With MS0, we obtain for Sr2HfNiO6 [P4/mmm] (-2.25% biaxial strain in the (110) plane) a largest local magnetic moment (spin contribution) of 0.668 Bohr magnetons.
With HSE06 hybrid DFT, we obtain for Ge2HgS2Te [P-3m1] (at p = 3 GPa) (remark: doubtful) a calculated smallest valence-to-conduction band gap at the same k-point of 1.149 eV.
Calculations on TaCo2 [I4/mmm] with DFT (PBEsol) yield an E_f of -0.09 eV per atom.
Calculations on La3LuCo4Sn2 [Amm2] (at p = 4.5 GPa) with r2SCAN meta-GGA (remark: doubtful: it relaxed to a cell whose proportions differ from the given one's by over 8%) yield a volume per atom of 20.9 A^3/atom.